First-principles data

Compound, Space group, Functional, Remark, Result
Al5Si, Cmmm, r2SCAN meta-GGA, -, elastic constant C11 127 GPa; elastic constant C12 83.3 GPa; elastic constant C13 63.2 GPa; elastic constant C22 127 GPa; elastic constant C23 72.6 GPa; elastic constant C33 134 GPa
Ti6CO3N2, C2/m, r2SCAN meta-GGA, -, elastic constant C11 458 GPa; elastic constant C12 136 GPa; elastic constant C13 145 GPa; elastic constant C22 442 GPa; elastic constant C23 171 GPa; elastic constant C33 429 GPa
SrCaCuAl, R3m, r²SCAN+rVV10, -, elastic constant C11 47.3 GPa; elastic constant C12 21.9 GPa; elastic constant C13 17.1 GPa; elastic constant C33 24.4 GPa; elastic constant C44 7.0 GPa; elastic constant C14 4.4 GPa
InNb2Ta, Cmmm, r2SCAN meta-GGA, -, elastic constant C44 31.0 GPa; elastic constant C55 76.5 GPa; elastic constant C66 64.3 GPa
lithium cesium chromate, P21/c, r2SCAN meta-GGA, -, elastic constant C46 -1.2 GPa
LiCa2C3H, P4/mbm, r2SCAN meta-GGA, -, elastic constant C11 125 GPa; elastic constant C12 57.0 GPa; elastic constant C13 41.4 GPa; elastic constant C33 194 GPa; elastic constant C44 27.3 GPa; elastic constant C66 92.1 GPa
InIr4La8, C2/m, r2SCAN meta-GGA, -, elastic constant C11 53.5 GPa; elastic constant C12 39.7 GPa; elastic constant C13 34.1 GPa; elastic constant C22 81.3 GPa; elastic constant C23 43.3 GPa; elastic constant C33 70.0 GPa
Ag5LaTe4, Immm, r²SCAN+rVV10, elastically unstable, elastic constant C11 89.4 GPa; elastic constant C12 55.9 GPa; elastic constant C13 25.2 GPa; elastic constant C22 84.0 GPa; elastic constant C23 34.3 GPa; elastic constant C33 50.9 GPa
BaGe2YZn2, P63/mmc, r2SCAN meta-GGA, -, elastic constant C11 144 GPa; elastic constant C12 36.8 GPa; elastic constant C13 28.8 GPa; elastic constant C33 97.3 GPa; elastic constant C44 39.5 GPa
DyP2Pt8, C2/m, r2SCAN meta-GGA, -, elastic constant C11 256 GPa; elastic constant C12 180 GPa; elastic constant C13 166 GPa; elastic constant C22 263 GPa; elastic constant C23 159 GPa; elastic constant C33 248 GPa
Al6Sc5Zr, Immm, r2SCAN meta-GGA, -, elastic constant C11 177 GPa; elastic constant C12 83.4 GPa; elastic constant C13 -2.9 GPa; elastic constant C22 96.5 GPa; elastic constant C23 77.9 GPa; elastic constant C33 184 GPa
C26H46Si2, P-1, r²SCAN+rVV10, -, elastic constant C44 5.1 GPa; elastic constant C55 7.1 GPa; elastic constant C66 6.7 GPa; elastic constant C14 -0.6 GPa; elastic constant C15 2.8 GPa; elastic constant C16 -0.8 GPa